At the DFT-r2SCAN level, F substituting for O paired with Sr substituting for Hf in HfZrO$_{4}$ (Pc, No. 7) (an ordered alloy, in its lowest form at each charge) (remark: unreliable, as a carrier is only weakly bound; not checked against measurements) shows a lowest principal value of the elastic dipole (positive if it expands the crystal) (charge -3, Fermi level at the valence band top) of 11.8 eV, a middle principal value of the elastic dipole (positive if it expands the crystal) (charge -3, Fermi level at the valence band top) of 18.3 eV and a highest principal value of the elastic dipole (positive if it expands the crystal) (charge -3, Fermi level at the valence band top) of 36.4 eV.
According to DFT-HSE06, Si substituting for Hf paired with W substituting for Hf in m-HfO$_{2}$ (in its lowest form at each charge) (remark: not checked against measurements) has a lowest principal value of the elastic dipole (positive if it expands the crystal) (charge +2, Fermi level at the valence band top) of -21.5 eV, a middle principal value of the elastic dipole (positive if it expands the crystal) (charge +2, Fermi level at the valence band top) of -7.7 eV and a highest principal value of the elastic dipole (positive if it expands the crystal) (charge +2, Fermi level at the valence band top) of -0.5 eV.
At the DFT-HSE06 level, Hf on Al's site next to interstitial H in wurtzite AlN (P63mc) (in its lowest form at each charge) (remark: not checked against measurements) shows a lowest principal value of the elastic dipole (positive if it expands the crystal) (charge -1, Fermi level at the valence band top) of 13.4 eV, a middle principal value of the elastic dipole (positive if it expands the crystal) (charge -1, Fermi level at the valence band top) of 19.2 eV and a highest principal value of the elastic dipole (positive if it expands the crystal) (charge -1, Fermi level at the valence band top) of 20.8 eV.
According to DD-r2SCAN, Hf substituting for Al paired with H in an interstitial position in θ-Al$_{2}$O$_{3}$ (in its lowest form at each charge) (remark: the supercell may bias an open shell's anisotropy; not checked against measurements) has a lowest principal value of the elastic dipole (positive if it expands the crystal) (charge -1, Fermi level at the valence band top) of 18.4 eV, a middle principal value of the elastic dipole (positive if it expands the crystal) (charge -1, Fermi level at the valence band top) of 22.2 eV and a highest principal value of the elastic dipole (positive if it expands the crystal) (charge -1, Fermi level at the valence band top) of 24.0 eV.
According to DFT-r2SCAN, Sn substituting for Ga paired with a Ga vacancy in ZB GaAs (in its lowest form at each charge) has a lowest principal value of the elastic dipole (positive if it expands the crystal) (charge 0) of -3.7 eV, a middle principal value of the elastic dipole (positive if it expands the crystal) (charge 0) of -2.9 eV and a highest principal value of the elastic dipole (positive if it expands the crystal) (charge 0) of 2.1 eV.
According to DFT-r2SCAN, Si on Al's site next to a vacancy of Al in zinc-blende AlAs (F-43m) (in its lowest form at each charge) (remark: not checked against measurements) has a lowest principal value of the elastic dipole (positive if it expands the crystal) (charge -1, Fermi level at the valence band top) of -11.0 eV, a middle principal value of the elastic dipole (positive if it expands the crystal) (charge -1, Fermi level at the valence band top) of -5.1 eV and a highest principal value of the elastic dipole (positive if it expands the crystal) (charge -1, Fermi level at the valence band top) of -4.0 eV.
According to DD-r2SCAN, substitutional S paired with N in an interstitial position in diamond cubic Si (in its lowest form at each charge) has a lowest principal value of the elastic dipole (positive if it expands the crystal) (charge +1, Fermi level at the valence band top) of -0.9 eV, a middle principal value of the elastic dipole (positive if it expands the crystal) (charge +1, Fermi level at the valence band top) of 1.2 eV and a highest principal value of the elastic dipole (positive if it expands the crystal) (charge +1, Fermi level at the valence band top) of 19.3 eV.
At the HSEsol level, Hf substituting for La paired with Hf substituting for La in hexagonal La$_{2}$O$_{3}$ (P$\bar{3}$m1, No. 164) (in its lowest form at each charge) (remark: not checked against measurements) shows a lowest principal value of the elastic dipole (positive if it expands the crystal) (charge 0) of -17.0 eV, a middle principal value of the elastic dipole (positive if it expands the crystal) (charge 0) of -6.1 eV and a highest principal value of the elastic dipole (positive if it expands the crystal) (charge 0) of -0.1 eV.
At the DFT-HSE06 level, Li substituting for Ga paired with Zn substituting for Ga in β-Ga$_{2}$O$_{3}$ (C2/m, No. 12) (in its lowest form at each charge) (remark: not checked against measurements) shows a lowest principal value of the elastic dipole (positive if it expands the crystal) (charge -1, Fermi level at the valence band top) of 1.4 eV, a middle principal value of the elastic dipole (positive if it expands the crystal) (charge -1, Fermi level at the valence band top) of 6.3 eV and a highest principal value of the elastic dipole (positive if it expands the crystal) (charge -1, Fermi level at the valence band top) of 14.1 eV.